BaIn2Se2Te2 (space group C2) was studied in rev-vdW-DF2 (remark: doubtful: it includes the strain energy of another functional's geometry), where its heat of formation equals -0.86 eV atom⁻¹.

Within SG4, CNbSnTi (space group P63mc) is found to have an average volume per atom of 14.9 A^3/atom.